TaWS$_3$Se (P3m1), +2% biaxial strain in the (0001) plane | PBE+D3(BJ) | density of states within about 0.2 eV of the Fermi level 0.421 states/eV per atom | energy relative to the unstrained cell 11.34 meV/atom | mean in-plane stress, positive in tension 4.873 GPa
CaF2-type PtAl$_2$, -1% biaxial strain in the (001) plane | r2SCAN | density of states within about 0.2 eV of the Fermi level 0.378 states/eV per atom | mean Fermi velocity 10.32 10⁵ m/s
RhCo (R$\bar{3}$m), +1% uniaxial strain along [1-100] | PBEsol | density of states within about 0.2 eV of the Fermi level 1.533 states/eV per atom | mean Fermi velocity 3.584 10⁵ m/s | spin polarisation near the Fermi level -17.29 % | largest spin moment on one atom 1.729 μB | energy relative to the unstrained cell 1.242 meV/atom | uniaxial stress, positive in tension 3.460 GPa
SiWO$_4$ (Cmmm) | PBEsol | density of states within about 0.2 eV of the Fermi level 0.232 states/eV per atom
ZrSnSe$_2$Te$_2$, nanosheet | r2SCAN (remark: doubtful) | density of states within about 0.2 eV of the Fermi level 0.233 states/eV per atom
CoCuAl (F$\bar{4}$3m), +1.5% biaxial strain in the (111) plane | PW91 | density of states within about 0.2 eV of the Fermi level 1.089 states/eV per atom | mean Fermi velocity 2.498 10⁵ m/s | spin polarisation near the Fermi level -51.07 % | largest spin moment on one atom 0.923 μB
Zr2AlC MAX phase (P63/mmc), +1% uniaxial strain along [0001] | PBEsol | density of states within about 0.2 eV of the Fermi level 0.339 states/eV per atom | energy relative to the unstrained cell 1.038 meV/atom | uniaxial stress, positive in tension 2.052 GPa
SnHg4SeTe4 (R3m) | PBEsol | density of states within about 0.2 eV of the Fermi level 0.395 states/eV per atom